DFT results

| formula | space group | case | functional | remark | result |
|---|---|---|---|---|---|
| AlMn2B2 MAB phase | - | uniaxial strain ε = -2% along [100] | r2SCAN meta-GGA | - | frequency of the lowest Γ-point optical mode (negative values denote imaginary frequencies) 209.7 1/cm |
| MoTiGeSi3 | No. 5 | - | MS0 | - | average DOS within approximately ±0.2 eV of the Fermi level 0.358 states/eV per atom |
| Ti5WCu2 | I4/mmm | - | PET-OMat-S (machine-learned potential) | without LO-TO splitting | highest phonon wavenumber at q = 0 (without LO–TO splitting) 238 1/cm |
| ordered W0.2Mo0.8C | No. 187 | - | HSE06 hybrid DFT | - | theoretical bandgap 0.00 eV |
| CuZr4Mg | No. 123 | - | DFT (PBEsol) | - | average DOS within approximately ±0.2 eV of the Fermi level 0.740 states/eV per atom; GH 37.35 GPa; isotropic Young's modulus in the Voigt–Reuss–Hill (VRH) scheme 97.44 GPa; elastic stiffness constant C11 146.3 GPa; elastic stiffness constant C12 31.51 GPa; elastic stiffness constant C13 70.33 GPa |
| alpha-Bi2SeO5 | No. 39 | +3% (001) biaxial strain | rVV10 | - | strain energy Es 7.203 meV atom⁻¹; average in-plane stress (tensile positive) 2.143 GPa |
| ordered Mg0.6Zn0.4O | No. 12 | -0.75% (010) biaxial strain | HSE06 hybrid DFT | without LO-TO splitting | highest phonon wavenumber at q = 0 (without LO–TO splitting) 586 1/cm |
| CdNaCsS2 | No. 119 | - | r2SCAN meta-GGA | - | mean phonon thermal conductivity κph at a temperature of 300 K 1.163 W/m-K; in-plane (⊥ c) lattice thermal conductivity at 300 K 1.488 W/m-K; c-axis κ_lat at 300 K 0.514 W/m-K; isotropic average of the lattice thermal conductivity tensor at 300 K in the absence of isotopic disorder 1.168 W/m-K |
| ScCsGeBr6 | No. 149 | [11-20], [0001] shear strain component = +1.5% | DFT (PBEsol) | - | theoretical bandgap 2.73 eV |
| C15 Co2Ti | - | [001], [110] shear strain component = +3.6% | HSE06 hybrid DFT | - | average DOS within approximately ±0.2 eV of the Fermi level 0.921 states/eV per atom; strain energy Es 2.407 meV atom⁻¹; shearing stress 3.107 GPa |
| SnCaSe2 | No. 166 | - | DFT (PBEsol) | - | heat of formation -1.20 eV atom⁻¹ |
| Ba4SeS2Te | No. 47 | uniaxial strain ε = +1.5% along [001] | r²SCAN+D3(BJ)-ATM | without LO-TO splitting | highest phonon wavenumber at q = 0 (without LO–TO splitting) 197 1/cm |
| Pb2Si3C4Ge | I-4m2 | - | PBEsol+SOC | doubtful: it includes the strain energy of another functional's geometry | heat of formation 0.75 eV atom⁻¹ |
| RuTi2Hf | No. 123 | - | DFT (PBEsol) | - | average DOS within approximately ±0.2 eV of the Fermi level 1.036 states/eV per atom; Fermi velocity averaged over the Fermi surface 3.187 10⁵ m/s; GH 74.80 GPa; isotropic Young's modulus in the Voigt–Reuss–Hill (VRH) scheme 192.7 GPa; elastic stiffness constant C11 299.7 GPa; elastic stiffness constant C12 84.28 GPa |
| CsPtH2 | Cmcm | on the lattice of FrPtH2 | DFT (PBEsol) | doubtful: the k-mesh, or the interpolation on it, may be too coarse | average DOS within approximately ±0.2 eV of the Fermi level 0.160 states/eV per atom |
| PtPd3Mn4 | I4/mmm | -3.6% uniaxial strain along [100] | HSE06 hybrid DFT | doubtful | strain energy Es 8.548 meV atom⁻¹ |